DFT results

Within DFT (r2SCAN), a (10$\bar{1}$2)-oriented surface of Mo$_{3}$N$_{2}$ (P6$_{3}$/mmc) is found to have a surface energy of 2.85 J/m².
Within r²SCAN+rVV10, tribarium tungstate (Fm$\bar{3}$m) is found to have a net magnetic moment of 0.00 μB per atom.
Ta$_{3}$NbW$_{2}$Re$_{4}$ (I4/mmm) was studied in DFT (r2SCAN), where its bulk modulus equals 298 GPa.
Within r²SCAN+rVV10, (NH$_{4}$)$_{2}$Cd(NH$_{3}$)$_{2}$(C$_{2}$O$_{4}$)Cl$_{2}$ (P$\bar{1}$) is found to have a volume of 9.5 Å³ per atom.
Within r²SCAN+rVV10, ZrNb$_{2}$S$_{7}$ (P2$_{1}$/m) is found to have a density of 4.02 g/cm³, an energy above competing phases of 37 meV/atom, a cohesive energy of 5.38 eV/atom and a states at Fermi level of 0.25 per eV per atom.
Within r²SCAN0, IrSbSi$_{22}$O$_{48}$ (C2/m) is found to have a formation energy of -2.78 eV per atom.
Ce$_{3}$Zr$_{9}$C$_{8}$N$_{4}$ (Pmm2) was studied in DFT (r2SCAN), where its share of the equilibrium shape on its main form of face equals 59 % and its flatness of the equilibrium shape equals 2.24.
Bi$_{2}$Pt$_{2}$RhTe$_{4}$ (P$\bar{3}$m1) was studied in r²SCAN+rVV10, where its volume equals 25.0 Å³ per atom.
Within r²SCAN+rVV10, a (110)-oriented surface of sodium bromide (F$\bar{4}$3m) is found to have a surface energy of 0.23 J/m². When NaBr (Fm-3m) is measured, the surface energy is 0.178 J/m² ((001) face, extrapolated to 0 K, cleavage or contact angle).
Within r²SCAN+U+rVV10, a (11$\bar{1}$)-oriented surface of copper(II) gallate (P2$_{1}$/m) is found to have a surface energy of 1.50 J/m².
Ba$_{4}$PtSe$_{3}$ (I4/mmm) was studied in r²SCAN+rVV10, where its density equals 5.81 g/cm³, its energy above competing phases equals 52 meV/atom and its cohesive energy equals 4.85 eV/atom.
Within DFT (r2SCAN), ScNi$_{4}$Cu (F$\bar{4}$3m) is found to have a volume of 12.2 Å³ per atom.